We ran r²SCAN with HSE06 band edges on Re on Hf's site in HfZrO4 (P-1) (an ordered alloy, with the pure elements as reservoirs) (remark: not checked against measurements) and found that its formation energy with the Fermi level at midgap is 7.54 eV and its q minimizing the formation energy E_f(q) at E_F = E_g/2 above the VBM is 1 e.

We ran HSE06 on r²SCAN geometries on a Ga atom (bonded to 4 O at 1.85 to 1.88 Å) in amorphous Ga-Zn oxide (Ga:Zn = 1:2) (defect-free, quenched sample 7) (remark: such values missed their lab check; a learned potential made the glass) and found that its ⁷¹Ga QCC (C_Q) is 11.6 MHz.

We ran r²SCAN on HSE06 geometries on the Li_{Ga}-Hᵢ complex in monoclinic Ga₂O₃ (charge 0, spin 1/2, on the Ga site with 4 O at a mean 1.84 Å, about C1 symmetry, nucleus: Ga with 4 O at 1.82 to 1.89 Å, 1.89 Å from the atom with the most spin) (remark: the sign means little, as η is near 1) and found that its ⁶⁹Ga quadrupole coupling constant is -21.3 MHz.

We ran r²SCAN molecular dynamics on the recoil ejection of SiBr from the surface of initially clean Si(100)-p(2×2) (asymmetric dimers) with 0.8 HBr/nm² added (T = 0 K, supercell area 1.18 nm², outward normal recoil of the whole SiBr species, with its Si atom 2.09 Å deeper than the topmost atom and 3 Si–Si bonds to the surface) (remark: not checked against measurements) and found that its outward E_kin of SiBr after escape (estimate for 22.24 eV recoil) is 12.34 eV.

When the reaction SiClI3* → SiClI2* + I* on Si-terminated HfSi(210) (axes b < c < a) is calculated with optB88-vdW//rev-vdW-DF2 (remark: the same calculation in rev-vdW-DF2 missed its lab check; an adsorbate has partly split; a pose with a barely broken bond is lower; it probably has a faster way to split), the E_TS − E_IS, with the adsorbed reactant as initial state is 0.00 eV.

We ran PBEsol on HSE06 geometries on the Sc_{Al}-V_{N} complex in wurtzite AlN (P6₃mc, hexagonal) (charge -2, spin 1/2, about C1 symmetry, nucleus: N with 4 Al at 1.86 to 1.97 Å, 3.53 Å from the atom with the most spin) (remark: the sign means little, as η is near 1) and found that its ¹⁴N NQCC is -0.24 MHz.

When a surface O atom (bonded to Si, and to Ti of the adsorbate; 0.3 Å below the adsorbate-free surface's top heavy atom) beside the adsorbed product of the step O-SiMe3* + Ti(OiPr)4 → O-Ti(OiPr)3* + SiMe3(OiPr) (earlier: SiMe3(NMe2) binds at O-H and loses NMe2 as HNMe2) on (101) face of alpha-cristobalite SiO₂ carrying 4.9 hydroxyls per square nanometre as single silanols (coverage 0.61 × 10¹⁴ cm⁻²) is calculated with r²SCAN+rVV10 (remark: the product may have lower forms), the O-Si bond distance is 1.61 angstrom and the interatomic distance of the O-Ti bond (substrate to adsorbate) is 1.82 angstrom.

We ran G0W0@ωB97X-D3(BJ)//ωB97X-D3(BJ) on gaseous MgH(OiPr) (name: hydrido(isopropoxo)magnesium) (remark: not checked against measurements) and found that its BE of occupied level 8 (levels counted from the highest, degeneracies grouped) is 15.9 eV, its BE of occupied level 9 (levels counted from the highest, degeneracies grouped) is 18.9 eV, its BE of occupied level 10 (levels counted from the highest, degeneracies grouped) is 22.2 eV, its BE of occupied level 11 (levels counted from the highest, degeneracies grouped) is 24.0 eV and its BE of occupied level 12 (levels counted from the highest, degeneracies grouped) is 29.4 eV.

When an O atom (bonded to 2 In and 1 Zn; 2.97 Å from the defect) at an O vacancy with one H 2.2 Å away (charge -1; as H on metal; the missing O was bonded to 1 In, 1 Ga and 2 Zn; the metals nearest to the vacant site are Zn at 1.4 Å, Ga at 1.5 Å, Zn at 2.0 Å, In at 2.4 Å and Zn at 3.4 Å) in amorphous oxide with a metal composition of In:Ga:Zn = 4:2:3 is calculated with LAK on r²SCAN geometries (remark: such values missed their lab check; a learned potential made the glass; it may ionize in a larger cell; metals trap two of the electrons, and in HSE06 such forms are almost never as stable as charge +1), the ¹⁷O quadrupole coupling C_Q (eQV_zz/h) is 4.91 MHz.

We ran r²SCAN+rVV10 with HSE06 band edges on Gd on Ga's site in GaAlSb2 (P-4m2) (an ordered alloy, in the growth that favours it most, with chemical potentials relative to the elements of -2.44 eV for Gd and -0.03 eV for Ga) (remark: the defect may not keep this charge in a larger cell; the guest's 4f shell is frozen; not checked against measurements) and found that its defect formation energy ΔH_D,q (q = +1, E_F = E_V) is 2.61 eV.

When the Ca_{Ga}-Mn_{Ga} complex in alpha-GaN (charge +1, spin 1, about Cs symmetry, nucleus: Ga with 4 N at 1.91 to 2.02 Å, 3.25 Å from the atom with the most spin, mean of 2 alike) is calculated with DFT-HSE06 (remark: the isotropic part lacks core polarization), the Fermi contact term for ⁶⁹Ga is 24.6 MHz and the axial hyperfine coupling constant b of ⁶⁹Ga (with A∥ = a + 2b) is 2.05 MHz.

We ran DFT-r2SCAN on an added oxygen atom in amorphous TaB₂ (averaged over cells) (remark: not checked against measurements; a most stable site has a host atom moved to another place, and a lower one may have been missed; a learned potential made the glass) and found that its zero-point correction to the solution energy at the most stable site (from triplet O2 gas) is 0.05 eV.

We ran DFT-HSE06 on the Sn_{In}-V_{In} complex in CuAu-I ordered InGaAs₂ (ordered alloy, lowest-energy configuration for each charge state) (remark: the spin is unsure; not checked against measurements) and found that its (0/1-) charge transition level above the VBM is 0.21 eV, its pressure coefficient of the (0/-1) transition level relative to the valence band maximum is -34 meV/GPa and its pressure coefficient of E_C − ε(0/-1) is 138 meV/GPa.

When the reaction AlH3(N(CH3)3)* → AlH3* + N(CH3)3* on Al/Ni-terminated NiAl(110) precovered with 3.0 (EtCp) per nm² (periodic surface cell of 1.64 square nanometres) is calculated with harmonic transition-state theory on RPBE//rev-vdW-DF2 (remark: the layer rearranges into a higher form than its reference, and a lower one may exist; any barrier to entering the layer is left out; only an estimate, as no saddle converged; may be too fast, as any rise to the separated fragments isn't counted), the log10 of the unblocked reaction probability per gas-surface encounter at 300 °C (no blocking by the layer) is -14.7.

We ran r²SCAN+rVV10 on baddeleyite-type (P21/c) HfO₂ with Ca substituting 3.12% of the cations, dopant-compensating vacancies on 1.56% of the O sites and additional uncompensated vacancies on 3.12% of the O sites (σ = 0, single SQS configuration, Hf₃₁CaO₆₁) (remark: only r2SCAN+rVV10 found the lowest electronic state) and found that its density ρ is 9.918 g cm⁻³.

We ran LAK on r²SCAN geometries on an O atom (bonded to 3 In; 3.41 Å from the defect) at an O vacancy holding one H (charge -1; as H on metal; the missing O was bonded to 2 In and 2 Zn; nearest metals Zn at 1.8 Å, Zn at 1.9 Å, In at 2.4 Å, In at 3.1 Å and Zn at 3.5 Å) in amorphous oxide with a metal composition of In:Ga:Zn = 2:1:3 (remark: such values missed their lab check; a learned potential made the glass; the structure isn't a minimum in HSE06; it may ionize in a larger cell; metals trap two of the electrons, and in HSE06 such forms are almost never as stable as charge +1) and found that its ¹⁷O quadrupole coupling C_Q (eQV_zz/h) is 4.13 MHz.